Calculated properties

We ran scalar-relativistic r²SCAN on a free pair of neutral neon and silver atoms (lowest electronic state found, positive if the Ag end is positive) and found that its dipole moment at R = 0.2 Å is -0.75 D, its dipole moment at R = 0.25 Å is -1.22 D, its dipole moment at R = 0.3 Å is -1.54 D, its dipole moment at R = 0.35 Å is -1.92 D, its dipole moment at R = 0.4 Å is -3.65 D and its dipole moment at R = 0.45 Å is 2.45 D. We ran RPBE on Al self-diffusion along the coherent interface of Al(111) with Ti-terminated TiN(111) (matched at 1:1 surface cells, rotated by 0°, TiN strained by -5.6% and -5.6%) (remark: the same calculation in r2SCAN missed its lab check; an idealized interface; may depend on the cell's width) and found that its E^f_SIA (Al) is 2.73 eV. We ran rev-vdW-DF2 on transfer of C6H6 from adsorbed Ru(C6H6) to the Ru(10-15) surface, leaving a Ru adatom (remark: this method puts whole depositions too far uphill) and found that its reaction energy for separately adsorbed reactants and products is 0.19 eV. We ran r2SCAN on missing O atom near the interface of a HfO2 film on Si(001) (0.3 Å into the amorphous HfO2 from interface 1, the upper (001) face of Si against HfO2, total charge 0, reaction: among the atoms of the O vacancy + H2, a step that breaks Si-H, Si-H and O-Hf and forms Si-H and Si-H) (remark: one path at one site in one model; not checked against measurements) and found that its energy of reaction (final minus initial state) is 0.30 eV. We ran ωB97M-V//ωB97X-D3(BJ) on the gas-phase dissociation Mo(PF3)5⁺ → Mo(PF3)4⁺ + PF3 (remark: not checked against measurements) and found that its dissociation energy at 0 K is 1.44 eV. When an O atom (of a hydroxyl; neighbours Zn at 2.03 Å (which has 4 O), In at 2.21 Å (6 O), In at 2.62 Å (6 O); H at 0.978 Å; 0.98 Å from the defect) at an O vacancy holding two H (charge +2; as one H on metal and a hydroxyl; the missing O was bonded to 1 In, 1 Ga and 2 Zn; nearest metals Ga at 1.8 Å, Zn at 2.1 Å, In at 2.3 Å, Zn at 2.5 Å and Zn at 3.3 Å) in amorphous InGaZnO4 quenched at 270 K/ps is calculated with LAK on r²SCAN geometries (remark: such values missed their lab check; a learned potential made the glass), the ¹⁷O quadrupolar coupling constant C_Q is -4.47 MHz and the electric field gradient asymmetry parameter is 0.26. When lone indium adatom on suspended monolayer graphene with a subnanometre pore of one missing C6 ring, its 6 rim atoms replaced by oxygen is calculated with HSE06+rVV10 on r²SCAN+rVV10 geometries (remark: the same calculation in r2SCAN+rVV10 missed its lab check), the E_ads at the most favorable site, referenced to the isolated atom, positive for binding is 1.15 eV, the transition-state energy relative to the isolated atom, for passage through the sheet is -1.14 eV, the relative energy of the deepest site (zero: adatom on pristine sheet) is -0.21 eV and the transition-state energy for passing through the sheet, relative to an adatom on the pristine sheet is -0.20 eV. When Ca/Ti co-substituted wurtzite AlN with cation-site fractions of 8.33% Ca and 8.33% Ti ((0001) film at +1% biaxial strain, one quasi-random Al40Ca4Ti4N48 cell) is calculated with r2SCAN (remark: the same calculation in r2SCAN+rVV10 missed its lab check), the basal-plane high-frequency permittivity ε∞,11, 3 ∥ c is 4.72 and the ε∞,∥ is 4.99. We ran r²SCAN+rVV10 on Ti-substituted ZrO2 (monoclinic, P21/c) with a Ti cation fraction of 12.5% (stress-free, one quasi-random Zr28Ti4O64 cell) and found that its direction-averaged clamped-strain static permittivity is 22.4, its smallest principal static relative permittivity, strain-clamped is 17.2, its intermediate principal clamped static permittivity ε^S is 24.0 and its maximum principal value of the clamped static dielectric tensor (constant strain) is 25.9. We ran RPBE ΔSCF on r²SCAN+rVV10 geometries on a surface Co atom (bonded to H and 9 Co, and to B of the adsorbate; level with the adsorbate-free surface's top heavy atom; one of 2 alike) beside reacted B2H6 (split into B2H5 (on Co) and H (on Co)) on Co(0001) (clean surface) (coverage 1.19 per nm²) (remark: its lab check passed, but had no case like this; its calibration, in a metal, may not carry over; other products may be lower; about the mean of a spin-split line) and found that its Co 2p3/2 binding energy (referenced to the Fermi level, calibrated to one measured line) is 778.29 eV. When a Ga atom (with a share of the trapped electrons; neighbours O at 1.91, 1.92 and 1.94 Å; nearest metal Ga at 2.40 Å; 2.02 Å from the defect) at an O vacancy holding one H (charge -1; as H on metal; the missing O was bonded to 2 Ga and 1 Zn; nearest metals Ga at 1.3 Å, Ga at 2.0 Å, Zn at 2.1 Å, Ga at 3.1 Å and Ga at 3.3 Å) in amorphous Ga-Zn-O with Ga:Zn = 2:1 is calculated with r2SCAN (remark: a learned potential made the glass; metals trap two of the electrons, and in HSE06 such forms are almost never as stable as charge +1), the change in s-orbital occupation in the atomic sphere relative to the same atom in the defect-free structure is 0.11. We ran binary-encounter-Bethe (BEB) theory on Hartree-Fock orbitals with an ωB97M-V threshold on gaseous SnCl3(OtBu) (name: (tert-butoxo)trichlorotin) (remark: not checked against measurements) and found that its electron-impact ionisation rate coefficient for Maxwellian electrons at kT = 2 eV is 2.5e-16 m³/s, its electron-impact ionisation rate coefficient for Maxwellian electrons at kT = 3 eV is 2.8e-15 m³/s, its electron-impact ionisation rate coefficient for Maxwellian electrons at kT = 5 eV is 2.3e-14 m³/s and its electron-impact ionisation rate coefficient for Maxwellian electrons at kT = 10 eV is 1.4e-13 m³/s. We ran PBEsol on P6_3mc AlN ((0001) film at 0% biaxial strain, uniform polarization reversal through the layered hexagonal structure) and found that its switched charge density along c divided by two (Ps) is 133.8 μC/cm2. We ran rev-vdW-DF2//r²SCAN+rVV10 on the etch step (*O)2SiF(OH) + HF(g) + NH3(g) → (*O)2SiF2 + H2O(g) + NH3(g) (HF replacing OH, with NH3 as the proton's relay) on α-quartz SiO2(0001) with 9.7 geminal silanols per nm² (1.44 nm² cell) (remark: r2SCAN+rVV10 missed its lab check on barriers; a higher saddle may lie on the way; the saddle covers only a later part of the step; the saddle covers only part of the step; the saddle may be that of another motion) and found that its backward barrier from a reaction intermediate is 0.33 eV. When Mo (space group Im-3m, no. 229) (under a constant hydrostatic pressure of 4 GPa, in shear on (112) along [-1-11], other stresses relaxed, stress and strain counted from the hydrostatic state) is calculated with r2SCAN, the lowest Christoffel eigenvalue ρv² over all propagation directions at 17.5% shear strain is 10.8 GPa. We ran PBEsol on Hf0.5Zr0.5O2 (polar orthorhombic Pca2₁) doped with Mg on 3.12% of the cation sublattice and charge-balanced by vacancies on 1.56% of O sites ((111) film at 0% biaxial strain, one quasi-random Zr16Hf15MgO63 cell, uniform polarization reversal with oxygen crossing the cation planes, through Pbcm) (remark: not checked against measurements) and found that its ferroelectric switching barrier is 147.8 meV per formula unit, its energy of the switched state relative to the initial state, with the dopant sites unchanged is 0.5 meV per formula unit and its switched charge density along c divided by two (Ps) is 66.0 μC/cm2.